Calculated properties

Formula; Case; Method; Remark; Result
hydroxylated m-HfO2(-111) with terminal and bridging OH coverages of 2.3 and 2.3 nm⁻²; "surface Hf atom (bonded to 6 O, and to Cl of the adsorbate; 1.6 Å below the adsorbate-free surface's top heavy atom; one of 2 alike) beside the adsorbed product of the step O-H* + TaCl5 → O-TaCl4* + HCl, coverage = 0.76/nm2"; r²SCAN on r²SCAN+rVV10 geometries; the product may have lower forms; "ground-state partial charge on Hf from Bader analysis 2.63 e; Bader charge on core-ionised Hf, counting the hole's positive charge 2.76 e"
low-cristobalite SiO2 (101) facet terminated by single silanols at 4.9/nm²; "Hf atom (in C7H13HfN2; bonded to 2 N and 5 C, and to O of the surface) of the adsorbed product of the step O-Hf(C5H5)(NMe2)2* + NH3 → O-Hf(C5H5)(NH2)(NMe2)* + HNMe2 (earlier: HfCp(NMe2)3 binds at O-H and loses NMe2 as HNMe2), coverage = 0.61/nm2"; r²SCAN on r²SCAN+rVV10 geometries; the product may have lower forms; "ground-state partial charge on Hf from Bader analysis 2.37 e; Bader charge on core-ionised Hf, counting the hole's positive charge 2.38 e; core-hole-induced increase in the adsorbate's Bader electron count (overestimates CT) 0.22"